Computed values

At the PW91 level, FeCoPdNi (Pmmm) shows an electronic DOS in a window of about ±0.2 eV centered on the Fermi energy of 0.774 states/eV per atom, an average Fermi velocity of 3.461 10⁵ m/s, a DOS spin polarization near E_F of -61.59 % and a maximum site-projected spin moment of 2.925 Bohr magnetons.

At the PET-OMat-S (machine-learned potential) level, Ta3Mn3Sb2 (Pmm2) (+1.2% biaxial strain in the (010) plane) shows a strain-induced change in total energy of 3.798 meV/atom and a mean biaxial stress (tension positive) of 3.058 GPa.

According to DFT (PBE), monoclinic SnGeTe2 (Cm) has a ΔE relative to the C2/m configuration of -15.79 meV/atom.

According to DFT (PBEsol), orthorhombic GaAlNP (Pmm2) (-1% biaxial strain in the (001) plane) (remark: doubtful) has an electronic DOS in a window of about ±0.2 eV centered on the Fermi energy of 0.064 states/eV per atom.

According to SevenNet-0 (machine-learned potential), tetragonal PbSrHf2O6 (P4mm) has a lowest Γ-point phonon frequency excluding acoustic modes (imaginary reported as negative) of -69.88 1/cm.

According to PET-OMat-S (machine-learned potential), Ni3Ag3GaBi (Pmm2) has an incompressibility of 82 GPa.

At the DFT (PBEsol) level, trigonal Cd2Sn2S3Te (P3m1) (on the lattice of Cd2Zn2S3Te) shows an electronic DOS in a window of about ±0.2 eV centered on the Fermi energy of 0.415 states/eV per atom.

At the DFT (PBE) level, A15 Mo3Ga (-0.75% uniaxial strain along [001]) shows an electronic DOS in a window of about ±0.2 eV centered on the Fermi energy of 0.457 states/eV per atom, a strain-induced change in total energy of 1.093 meV/atom and a tension-positive uniaxial stress of -2.830 GPa.